Computed values

amorphous-phase InGaZnO4, mean spectrum of 8 random O atoms, melt-quench model no. 2, without defects, 1 eV smearing, energy calibration from the experimental ZnO peak position by LAK with a full core hole on r2SCAN geometries (remark: such values missed their lab check; a learned potential made the glass) → O K-edge absorption threshold (taken at a cross-section of 0.25 Mb) 531.78 eV, spectral centroid E_c of the oxygen K-edge absorption in the range 528 to 548 eV 538.32 eV, O K-edge XANES peak energy (peak 1 of 2) 533.6 eV, photon energy of O K-edge absorption peak 2 of 2 537.5 eV